Q: What does DFT-r2SCAN give for the AsRh2Y (101) surface (space group Pnma) (remark: on (101), next to Rh and Y)?
A: The E_ads(dissociated CH4, adjacent fragments, r2SCAN) is -0.09 eV.

Q: What does r2SCAN+rVV10 give for BCPSi (space group R3m)?
A: The shear modulus G is 175 GPa and the modulus of elasticity is 402 GPa.

Q: What does PBE0 give for BiCl3O3Y2 (space group P21/m)?
A: The heat of formation is -2.6 eV atom⁻¹.

Q: What does r2SCAN+rVV10 give for a neutral yttrium vacancy in BaTe4Y2 (space group Pnma)?
A: The change in net spin moment caused by a single vacancy is 0.00 μ_B.